First-principles data

At the PBE0-D3(BJ) level, the gas-phase reaction Cr(CO)5(PMe3) → Cr(CO)5 + PMe3 shows a Cr-P bond distance to the departing ligand in the reactant complex of 2.339 angstrom, a Wiberg-Mayer bond order to the leaving group (total) of 0.45, a relaxed bond force constant k_relaxed for the bond that dissociates of 147 N/m, a total Bader charge of the departing ligand in the reactant complex of 0.23 e and an electronic dissociation energy to unrelaxed fragments of 230 kJ/mol.